Computed values

We ran r²SCAN+rVV10 on a-HfTiO$_4$ (remark: a learned potential made the glass; this method failed its lab check; its conductivities tend to be low) and found that its Allen–Feldman thermal conductivity κ$_{AF}$ at room temperature is 0.904 W/m-K and its thermal diffusivity at room temperature is 0.345 mm²/s.
We ran DFT (r2SCAN) on amorphous aluminum hafnium zirconium oxide (Hf/(Al+Hf+Zr) = 0.32, Zr/(Al+Hf+Zr) = 0.29) (remark: a learned potential made the glass) and found that its static dielectric constant is 16.254.
When a-IGZO (Zn:In:Ga = 44:30:26) is calculated with r²SCAN+rVV10 (remark: a learned potential made the glass), the mean Z*_Ga is 2.92 e, the mean Z*_In is 3.23 e, the mean Z*_O is -2.07 e and the mean Z*_Zn is 2.11 e.
When glassy HfO$_{2}$-SiO$_{2}$-ZrO$_{2}$ (molar ratio 46:36:18) is calculated with r²SCAN with HSE06's shift (remark: a learned potential made the glass), the calculated band gap energy by the Tauc method is 5.594 eV and the index of refraction (n) for 633 nm light is 1.885.
When amorphous silicon magnesium lanthanum potassium oxide (Mg/(Si+Mg+La+K) = 0.29, La/(Si+Mg+La+K) = 0.11, K/(Si+Mg+La+K) = 0.06) is calculated with r²SCAN+rVV10 (remark: a learned potential made the glass), the high-frequency relative permittivity (ε$_∞$) is 2.58 and the static dielectric constant is 7.57.
When amorphous silicon yttrium aluminum oxide (Y/(Si+Y+Al) = 0.24, Al/(Si+Y+Al) = 0.16) is calculated with DFT (r2SCAN) (remark: a learned potential made the glass), the formation energy per atom (ΔE$_f$) is -3.148 eV/atom.
We ran r²SCAN+rVV10 on a-S-Ge-Sb (31 at.% Ge and 11 at.% Sb, balance S) (remark: a learned potential made the glass; its conductivities tend to be high) and found that its minimum thermal conductivity at room temperature (Cahill-Pohl model) is 0.39 W/m-K, its Cahill-Pohl lower limit to the thermal conductivity at high T is 0.40 W/m-K, its speed of sound (longitudinal) is 2.99 km/s and its transverse speed of sound is 1.64 km/s.
When a-Te-Si (46 at.% Si, balance Te) is calculated with r²SCAN with HSE06's shift (remark: a learned potential made the glass; this method failed a lab check: Tauc gap, between like materials), the calculated band gap energy by the Tauc method is 1.171 eV.